DFT results

CF2 adsorbed on hydroxylated monoclinic ZrO2(-111), with 4.5 bridging OH per nm², coverage 0.75 per nm², reacted: split into CHOF (with OH from the surface, on Zr) and F (on Zr), 1 C-F bond opened
functional: RPBE-D3//r2SCAN+rVV10
remark: not checked against measurements; other products may be lower
reactive adsorption energy from the gas (negative if exothermic): -1.66 eV

HNMe2 adsorbed on hydroxylated anatase TiO2(001), with 4.7 terminal OH per nm², coverage 0.78 per nm², reacted: C2H8N (with H from the surface, unbound)
functional: rev-vdW-DF2//r2SCAN+rVV10
remark: not checked against measurements; the real surface's reconstruction is left out; other products may be lower
reactive adsorption energy from the gas (negative if exothermic): -1.37 eV

ClF3 on monoclinic HfO2(001) after fluorination to 7.6 bridging F per square nanometre, coverage 0.95 per nm², reacted: split into F2Cl (on O) and F (on Hf), 1 Cl-F bond opened
functional: rev-vdW-DF2//r2SCAN+rVV10
remark: not checked against measurements; one of several forms of this termination; the surface is metastable, as it has a lower form; other products may be lower
reactive adsorption energy from the gas (negative if exothermic): -1.59 eV

RuO4 on an otherwise clean Mo(110) surface, coverage 0.89 per nm², reacted: split into RuO (on Mo) and 3 × O (on Mo), 3 Ru-O bonds opened
functional: rev-vdW-DF2
remark: the same calculation in r2SCAN+rVV10 missed its lab check; other products may be lower
reactive adsorption energy from the gas (negative if exothermic): -11.91 eV

NH2 adsorbed on Si(111), with one CH3 on each top Si atom, coverage 0.87 per nm², reacted: its N on 2 Si, inserted into a surface bond, and in the surface 1 Si-Si bond opened
functional: RPBE-D3//r2SCAN+rVV10
remark: not checked against measurements; electrons probably enter the slab's conduction band, so it's sensitive to the cell and method; other products may be lower
reactive adsorption energy from the gas (negative if exothermic): -0.43 eV

SiH3Cl precursor or reactant on an unpassivated cubic TaN (100) surface, distorted, coverage 0.65 per nm², reacted: split into SiH2 (on N and Ta), H (on Ta) and Cl (on Ta), 1 Si-H and 1 Si-Cl bonds opened
functional: RPBE
remark: the same calculation in r2SCAN+rVV10 missed its lab check; the thin slab distorts; the surface is metastable, as it has a lower form; other products may be lower
reactive adsorption energy from the gas (negative if exothermic): -1.36 eV

RuO4 on an otherwise clean Ta(110) surface, coverage 0.81 per nm², reacted: split into RuO (on Ta) and 3 × O (on Ta), 3 Ru-O bonds opened
functional: vdW-DF2
remark: the same calculation in r2SCAN+rVV10 missed its lab check
reactive adsorption energy from the gas (negative if exothermic): -14.62 eV

N2O adsorbed on bare Ru(0001), coverage 0.99 per nm², reacted: split into N2 (on Ru) and O (on Ru), 1 N-O bond opened
functional: rev-vdW-DF2
remark: the same calculation in r2SCAN+rVV10 missed its lab check; other products may be lower
reactive adsorption energy from the gas (negative if exothermic): -4.03 eV

adsorbed HI on clean CoSi2(111) with a Si–Co–Si triple layer as the outermost layer, coverage 0.91 per nm², reacted: split into I (on Co and Si) and H (on Co), 1 I-H bond opened
functional: r2SCAN+rVV10
remark: not checked against measurements; other products may be lower
reactive adsorption energy from the gas (negative if exothermic): -2.22 eV

As(OEt)3 adsorbed on bare Cu(111), coverage 0.67 per nm², reacted: split into C4H10AsO2 (on Cu) and C2H5O (on Cu), 1 As-O bond opened
functional: vdW-DF2
remark: the same calculation in r2SCAN+rVV10 missed its lab check; other products may be lower
reactive adsorption energy from the gas (negative if exothermic): -0.85 eV

MeSO3H adsorbed on dried amorphous SiO2, with strained, exposed Si and 1.4 free OH per nm², coverage 0.69 per nm², reacted: split into CH3SO3 (on Si) and H (on O), 1 O-H bond opened
functional: RPBE-D3//r2SCAN+rVV10
remark: the same calculation in r2SCAN+rVV10 missed its lab check; one small patch, and a learned potential made the glass; the surface is metastable, as it has a lower form; other products may be lower
reactive adsorption energy from the gas (negative if exothermic): -2.72 eV

OH adsorption on GaN(0001) covered by NH2 on 0.75 and NH3 on 0.25 of the top Ga atoms, coverage 0.95 per nm², reacted: OH2 (with H from the surface, unbound)
functional: r2SCAN+rVV10
remark: not checked against measurements; the slab has an unscreened polarization field; other products may be lower
reactive adsorption energy from the gas (negative if exothermic): -1.09 eV